Calculations on a scandium interstitial in diamond cubic Si in Fd3̄m (charge +2, spin 1/2, about C3v symmetry, nucleus: Si with 4 Si at 2.33 to 2.48 Å and 1 Sc at 2.49 Å, 2.49 Å from the atom with the most spin) with hybrid DFT (HSE06) (remark: the isotropic part lacks core polarization) yield a ²⁹Si isotropic hyperfine coupling constant of -57.3 MHz and an anisotropic ²⁹Si hyperfine constant b (A∥ = a + 2b) of -3.77 MHz.